First-principles data

crystal & case & functional & result \\
\hline
the product complex of the gas-phase ligand exchange Al(CH3)2Cl + TiCl4 → Al(CH3)Cl2 + Ti(CH3)Cl3 & singlet & ωB97X-D3(BJ) & Al–C distance (bond broken in the reaction) 4.04 Å; Mayer bond order (MBO) of the Al–C bond cleaved during the reaction 0.00; Ti–Cl distance (bond broken in the reaction) 2.51 Å; Mayer bond order (MBO) of the Ti–Cl bond cleaved during the reaction 0.56; separation of the aluminum and chlorine atoms between which the reaction forms a bond 2.23 Å; aluminum-chlorine bond order from Mayer analysis for the bond that the reaction forms 0.71 \\
gaseous AlMe2(hmds)⁺ & doublet, cation of: (bis(trimethylsilyl)amido)dimethylaluminium & ωB97X-D3(BJ) & centre-to-ligand Al–C distance 1.931 Å; internuclear separation R(Al–N) 1.892 Å; C–Al–C valence angle 134 degrees; θ_C-Al-N 113 degrees \\
reactant complex of the gas-phase ligand exchange ScCp2Cl + AlCl3 → ScCpCl2 + AlCpCl2 & spin multiplicity 1 & ωB97X-D3(BJ) & separation of the aluminum and carbon atoms between which the reaction forms a bond 3.86 Å; aluminum-carbon bond order from Mayer analysis for the bond that the reaction forms 0.00 \\
ligand-exchange pathway from Al(CH₃)₂Cl + SiH₂I₂ to Al(CH₃)ClI + SiH₂ICH₃ in the gas phase & - & ωB97X-D3(BJ) & R_Al–C (reacting bond in reactant 1) 1.94 Å; Mayer bond index for the Al-C bond that reacts in the first reactant 1.10; Hirshfeld charge of Al in the first reactant 0.58 e; length of the reacting Si–I bond in the second reactant 2.41 Å; Mayer bond order of the reacting Si-I bond in the second reactant 1.18; Hirshfeld partial charge on the Si atom of the second reactant 0.24 e \\
gas-phase reaction of Al(CH₃CH(CH₃)O)(CH₃)₂ with HI to form Al(CH₃CH(CH₃)O)(CH₃)I and CH₄ & - & ωB97X-D3(BJ) & R_Al–C (reacting bond in reactant 1) 1.95 Å; Mayer bond index for the Al-C bond that reacts in the first reactant 1.08; Hirshfeld charge of Al in the first reactant 0.61 e; length of the reacting H–I bond in the second reactant 1.61 Å; Mayer bond order of the reacting H-I bond in the second reactant 0.99 \\
intermediate of the gas-phase ligand exchange Sc(MeCp)3 + AlCl3 → Sc(MeCp)2Cl + Al(MeCp)Cl2 & singlet state, after bond formation but before bond cleavage & ωB97X-D3(BJ) & separation of the aluminum and carbon atoms between which the reaction forms a bond 2.03 Å; aluminum-carbon bond order from Mayer analysis for the bond that the reaction forms 0.99 \\
product complex of the gas-phase ligand exchange Ti(N(CH3)2)3Cp + AlCl3 → Ti(N(CH3)2)3Cl + AlCpCl2 & spin multiplicity 1 & ωB97X-D3(BJ) & separation of the aluminum and carbon atoms between which the reaction forms a bond 1.99 Å; aluminum-carbon bond order from Mayer analysis for the bond that the reaction forms 1.21 \\
activated complex in the gas-phase protolytic reaction between AlH(CH₃O)(CH₃) and CH₃OH that yields AlH(CH₃O)₂ and CH₄ & on the singlet potential energy surface & ωB97X-D3(BJ) & interatomic distance R(Al-C) of the cleaving bond 2.12 Å; bond order (Mayer) of the Al–C bond undergoing cleavage 0.67; interatomic distance R(H-O) of the cleaving bond 1.20 Å; bond order (Mayer) of the H–O bond undergoing cleavage 0.45; interatomic distance R(Al-O) of the incipient bond 1.85 Å; forming-bond Al-O Mayer BO 0.66 \\